Cu3Al (space group Pmmn, orthorhombic), freestanding NW (wire axis ∥ [001], D = 0.49 nm), with a the shorter of a and b, 7 atoms per period, composition Al2Cu5 by r²SCAN (remark: this method missed its lab check on elements' work functions; partly reconstructed from the ideal cut; magnetic here, unlike the bulk, perhaps spuriously) → work function 4.21 eV
zircon-type ZrSiO4, H interstitial defect next to a Zr vacancy defect (H_i–Vac_Zr), charge -1, C1 symmetry, local vibrational mode: the 2nd highest of 3, mainly a stretch of Si-O, in a phonon gap by r²SCAN → mode kinetic energy fraction on the defect O 0.58, kinetic energy fraction of the mode localized on a Si neighbor at 1.71 Å from the defect O 0.27, modal KE fraction (O neighbor, 1.49 Å from defect O) 0.07, angle between the c axis and the displacement of the defect O atom 57 deg
an O vacancy near the interface of amorphous La2O3 on amorphous SiO2, 5.9 Å into the amorphous SiO2 from interface 1, total charge 0, reaction: Si-Si + H2O → Si-OH + H-Si by RPBE (remark: one path at one site in one model; not checked against measurements) → forward activation energy 1.23 eV, reverse energy barrier 2.16 eV, reaction energy ΔEr (EFS − EIS) -0.94 eV
Pca2₁ Hf0.5Zr0.5O2 with 12.5% Cr on cation sites, compensated by vacancies on 3.12% of O sites, stress-free, one SQS (Hf14Zr14Cr4O62), homogeneous switching, polar layers become spacers and spacers become polar by r²SCAN+rVV10 (remark: not checked against measurements) → polarization switching barrier 26.5 meV per formula unit, ΔE between final and initial polarization states, E_final − E_initial, with dopants kept on their original sites 3.3 meV per formula unit, Ps along c (ΔP/2) 38.3 μC cm⁻²
CF2 on the Si(100)-(2×1):Br surface, one Br on every dimer atom, molecular adsorption, coverage 0.85 nm⁻² by rev-vdW-DF2//r²SCAN+rVV10 (remark: not checked against measurements; at best metastable, as a reacted form is lower in r2SCAN+rVV10) → Ead (negative values indicate attraction to the surface) -0.13 eV
amorphous-phase ZrO2, reaction Zr-O + H2S → Zr-SH + H-O of one molecule with one Zr-O bond, local geometry of one bond selected for a low transition state: length 2.01 Å, Zr–O–Zr angles involving it 99° and 151°, 6 O nearest neighbours at the attacked Zr, 3 Zr at the leaving O by r²SCAN+rVV10 (remark: a learned potential made the glass; other bonds change too; the attacked bond doesn't fully break) → change in zero-point energy on reaction (from the free molecule and the empty glass) 0.17 eV
the reaction SiHI2* → SiI2* + H* on Si-terminated Mo3Si(110) precovered with 11.8 Si per nm², 1.35 nm² cell by harmonic transition-state theory on optB88-vdW//rev-vdW-DF2 (remark: the same calculation in rev-vdW-DF2 missed its lab check on clean surfaces' barriers; the surface itself rearranges; an adsorbed state may be short-lived) → log10 of the reverse reaction rate per site in s⁻¹ at unit coverages and 300 °C 4.1
clean Ru(0001), band of the umbrella of CH3 bonded to three Ru (3 modes per cell) at the reacting site after the step AlMe2* → AlMe* + Me* (earlier: AlMe3 monomer dissociates at its bond to Me), 1.0 nm² supercell by GGA-PBEsol (remark: such values missed their lab check in r2SCAN+rVV10; one Me had left the Al atom beforehand, which the equation doesn't show; the product may have lower forms) → intensity-weighted band center in the harmonic approximation 1135 cm⁻¹
MgO (space group Fm-3m), C on O's site, net spin 2 μB at charge 0 and 1 μB at charge -1 by r²SCAN (remark: such values missed their lab check) → PL FWHM (0 K, electron capture, initial charge 0) 0.67 eV, luminescence band width at 0 K for capture of a hole by the defect with charge -1 0.65 eV
β-Si3N4(0001) with a NH2 coverage of 6.0 nm⁻² and a NH coverage of 6.0 nm⁻², etch step (*N)2SiF2 + HF(g) + H2O(g) → (*N)SiF3 + *NH + H2O(g) (HF breaking the Si-N back bond, with H2O as the proton's relay; once the site has reacted with 1 HF; the site also has a dative bond to *NH2), surface unit cell of 1.50 nm² by rev-vdW-DF2//r²SCAN+rVV10 (remark: not checked against measurements; a better way to the gas may need less) → desorption energy of the product molecule 0.39 eV
O_As near the Al2O3/As-terminated In0.5Ga0.5As(001) interface, site 7.3 Å inside In0.5Ga0.5As from interface 1, where the upper (001) face of In0.5Ga0.5As, terminated by As, meets Al2O3, with 2 Ga and 2 In nearest neighbours by HSE (remark: one site in one model) → total spin moment in charge state +1 0.00 Bohr magnetons, d(O–Ga), shortest bond of the O atom, q = +1 1.937 Å, IAO partial charge on O (charge state +1) -0.78 e
gaseous FeF2(CO)3, name: tricarbonyldifluoroiron by binary-encounter-Bethe (BEB) theory on G0W0 levels//ωB97X-D3(BJ) (remark: not checked against measurements) → total EI cross section (70 eV) 14.0 Å², total EI cross section (100 eV) 14.8 Å², total EI cross section (200 eV) 13.3 Å², total EI cross section (500 eV) 8.76 Å², total EI cross section (1000 eV) 5.58 Å²
tin at the coincidence-lattice interface between the (110) face of Mo and the (0001) face of Ru, solute coverage 1 atom per 1.05 nm², 15:16 coincidence cell, 24.7° rotation, Ru strained 3% and 0.9% by r²SCAN (remark: this method missed its lab check; an idealized interface, with no sites tried inside the Ru) → free-surface minus interface segregation energy per solute atom (Rice-Wang, negative = embrittling), with the solute on the Ru fracture surface -1.42 eV, Δ(2γ_int), solute on the Ru fracture surface -0.22 J/m2
Ni(iPr-amd)2 adsorbed on Al/Ni-terminated NiAl(110) precovered with 12.2 Al per nm², 1.64 nm² cell, iPr-amd: N,N'-diisopropylacetamidinate by optB88-vdW//rev-vdW-DF2 (remark: the same calculation in rev-vdW-DF2 missed its lab check on clean surfaces; the surface itself rearranges; it binds differently on the clean surface) → adsorption energy relative to that on the clean surface (positive = destabilized) -1.50 eV
ordered InAs0.25P0.75 (space group P-43m, cubic), Pt interstitial defect (Pt_i), ordered alloy, chemical potentials referenced to the elemental phases by r²SCAN+rVV10 with HSE06 band edges (remark: a lower state may be missing; not checked against measurements) → formation energy ΔEf with the Fermi level at the center of the bandgap 1.39 eV, stable charge state q at midgap EF 0.00 e
metathesis reaction InH2(CH3) + SiH4 → InH3 + SiH3CH3 in the gas phase by transition-state theory with Eckart tunneling on PBE0-D3(BJ)//ωB97X-D3(BJ) (remark: not checked against measurements) → log₁₀ of the second-order rate constant (cm³ molecule⁻¹ s⁻¹) in the infinite-pressure limit at 100 °C -30.1, log₁₀ of the second-order rate constant (cm³ molecule⁻¹ s⁻¹) in the infinite-pressure limit at 200 °C -26.5, log₁₀ of the second-order rate constant (cm³ molecule⁻¹ s⁻¹) in the infinite-pressure limit at 300 °C -24.2, log₁₀ of the second-order rate constant (cm³ molecule⁻¹ s⁻¹) in the infinite-pressure limit at 400 °C -22.5
sapphire (Al2O3), H interstitial defect next to a F substitutional on O (H_i–F_O), net spin moment: 1 μB for charge -1, 0 μB for charge -2, metastable defect configuration for charge -1 by r²SCAN (remark: one charge is never the lowest (negative U); it has rearranged away from the named sites; such values missed their lab check) → energy released on relaxing charge state -1 from the equilibrium geometry of charge state -2 to its own 2.13 eV, Huang–Rhys factor S for relaxation in charge state -1 from the geometry of charge state -2 52, effective vibrational quantum ħΩ at charge -1 along the generalized coordinate Q between charge states -1 and -2 36 meV, effective vibrational quantum ħΩ at charge -2 along the generalized coordinate Q between charge states -1 and -2 43 meV, luminescence band width at 0 K for capture of a hole by the defect with charge -2 0.77 eV
TiO2 (space group P4_2/mnm, tetragonal), rutile structure, uniaxial tensile stress along [001] by r²SCAN (remark: past the first instability in r2SCAN) → volume change at 45% tensile strain 22.0 %
amorphous-phase As2Se3, reaction Se-Se + HF → Se-F + H-Se of one molecule with one Se-Se bond, d(Se–Se) = 2.37 Å for a single typical bond, attacked Se: 1 Se, 1 As, leaving Se: 1 Se, 1 As, 90° to the bond by r²SCAN on r²SCAN+rVV10 geometries (remark: barely checked against measurements; a learned potential made the glass; other bonds change too; probably about 0.2 eV too low, to judge by coupled cluster on molecules) → transition state energy ETS (referenced to the free gas and pristine glass) 1.79 eV, activation energy Ea from the lowest-energy pre-reaction state at the bond 1.97 eV
clean Au(111), ordered monolayer of the carboxylic acid C8H8O2 (R-COOH → RCOO* + ½ H2, R = benzyl) by optB88-vdW on rev-vdW-DF2 geometries (remark: this kind of calculation missed its lab check; without the herringbone reconstruction) → packing density with the lowest energy per molecule among 3.43, 3.92 and 4.58 3.43 molecules/nm²
the reaction SiHBr3* → SiHBr2* + Br* on Si-terminated Mo5Si3(110) by r²SCAN+rVV10//rev-vdW-DF2 (remark: not checked against measurements) → reaction energy with each species adsorbed separately -2.30 eV
amorphous SiO2 with 4.1 OH per nm², etch step (*O)2Si(OH)2 + HF(g) + H2O(g) → (*O)SiF(OH)2 + *OH + H2O(g) (HF breaking the Si-O back bond, with H2O as the proton's relay), at a site where one Si atom starts bonded to O at 1.60, O at 1.63, O at 1.64, O at 1.64 Å, 1.45 nm² cell by transition-state theory on ωB97M-V//r²SCAN+rVV10 (remark: r2SCAN+rVV10 missed its lab check on barriers; one patch of a glass that a learned potential made; one site of one small amorphous model; the surface is metastable, as it has a lower form) → log10(k/s⁻¹) from the adsorbed state at 25 °C -3.0, log10(k/s⁻¹) from the adsorbed state at 250 °C 3.1, log10(k/s⁻¹) from the adsorbed state at 600 °C 6.4
Al2O3/Si(001), O vacancy (charge +2; 3.8 Å into the amorphous Al2O3 from the interface; nearest its centre are Al at 2.0 Å, O at 2.0 Å and O at 2.4 Å) in a stack by PBEsol on HSE06 geometries (remark: atoms' shifts narrowly missed their lab check; one small model of the interface; includes a wider rearrangement of the stack; an unsure alignment) → defect-induced initial-state ΔEB(Al 2p) for one atom at a distance of 2.0 Å from the defect center 0.71 eV, defect-induced initial-state ΔEB(O 1s) for one atom at a distance of 2.0 Å from the defect center 0.74 eV, defect-induced initial-state ΔEB(O 1s) for one atom at a distance of 2.4 Å from the defect center 0.70 eV, change in O 1s binding energy on introducing the defect (initial-state model, single atom, lower in value of 2 kinds of site 2.7 Å from the defect centre) 0.14 eV, initial-state ΔBE(O 1s) due to the defect (single atom, higher ΔBE of 2 site types 2.7 Å from defect center) 1.19 eV, defect-induced initial-state ΔEB(O 1s) for one atom at a distance of 2.8 Å from the defect center 0.37 eV
Si–N bond cleavage in the silicon nitride cluster model Si(NHSiH3)(NH2)2-NHSiH3 by HF with HCl in aqueous solution, 3 extra explicit H2O, [preassociated etchant] = 1 M, associative mechanism by ωB97M-V/C-PCM//B3LYP-D4 (remark: this method missed its lab check) → Gibbs free energy of the third intermediate (adduct) relative to the separated reactants at 25 °C -129.6 kJ/mol, ΔG(TS4) vs. separated reactants (Si–N cleavage, 25 °C) -123.4 kJ/mol, relative free energy of the product complex (PC) at 25 °C, with the sum of the isolated reactants set to zero -136.5 kJ/mol
wurtzite AlN with Zn on 16.7% of the cation sites and Hf on 16.7% of the cation sites, (0001) film at +1% biaxial strain, one quasi-random Al32Zn8Hf8N48 cell by r²SCAN+rVV10 → average in-plane normal stress, (σ1 + σ2)/2, tension positive 3.3 GPa
ClF3 adsorbed on the bare (111) facet of Al, coverage 0.91 per nm², reacted: split into Cl (on Al) and 3 × F (on Al), 3 Cl-F bonds opened by r²SCAN+rVV10 (remark: some Bader basins are ill defined) → total Bader charge of the atoms originally in the adsorbate -3.72 e
HfO2(-111) (monoclinic, fluorinated surface, 18.3 F/nm²), top Hf atom (originally bonded to 6 F; already out on the surface, 6.3 Å from its lattice site) carrying 1 PMe3, for a reconstructed variant of the surface, lateral cell area 1.31 nm² by r²SCAN+rVV10 (remark: a state may be metastable; the surface has many rebuilt forms, and lower ones may exist; the surface is metastable, as it has a lower form) → QTAIM charge of the Hf atom 2.77 e, total ligand charge from Bader analysis 0.26 e, outward displacement Δz of the hafnium atom -0.14 Å, shortest bond length between the Hf atom and the surface 2.07 Å, number of bonds still linking the Hf atom to the surface 3
La2O3 (space group P-3m1, trigonal), A-type, tensile strain applied along [2-1-10], all other stresses kept at zero by r²SCAN → initial modulus of elasticity 87 GPa
amorphous-phase HfSiO4, reaction Si-O + HCl → Si-Cl + H-O of one molecule with one Si-O bond, site-averaged over 2 representative bonds by r²SCAN+rVV10 (remark: barely checked against measurements; a learned potential made the glass; probably about 0.2 eV too low, to judge by coupled cluster on molecules; the search is unsure in glasses with a metal; many such bonds gave no path; the molecule may have easier ways to react; at some sites the attacked bond doesn't fully break) → transition state energy ETS (referenced to the free gas and pristine glass) 2.20 eV
baddeleyite-type HfO2, Ni interstitial defect (Ni_i), minimum-energy configuration at every charge state by HSE (remark: not checked against measurements) → lowest eigenvalue of the elastic dipole tensor in charge state 0 (positive for lattice expansion) 3.2 eV, P2 (q = 0), elastic dipole tensor eigenvalue with P1 ≤ P2 ≤ P3 (positive for expansion) 4.9 eV, largest principal value of the elastic dipole tensor in charge state 0 (positive for lattice expansion) 13.2 eV
Ni2Si (space group Pnma, orthorhombic), B diffusing interstitially, along the [010] axis of most rapid transport, exposed to B2H6 and H2 at 1 bar each, treated as a dilute solid solution with no compound precipitation by r²SCAN+rVV10 + harmonic transition-state theory on rescaled r²SCAN geometries and vibrations (remark: not checked against measurements; reaching this path from the most stable site may cost more) → common logarithm of the permeability coefficient in atoms per metre per second at 100 °C -7.2, common logarithm of the permeability coefficient in atoms per metre per second at 400 °C 8.1, common logarithm of the permeability coefficient in atoms per metre per second at 800 °C 15.4
amorphous In-Ga-Zn oxide (In:Ga:Zn = 2:3:1), O atom (bonded to 1 Ga and 2 Zn at 1.83 to 1.93 Å), defect-free, quenched sample 4 by r²SCAN with semicore states (remark: such values missed their lab check; a learned potential made the glass) → ¹⁷O QCC (C_Q) 5.34 MHz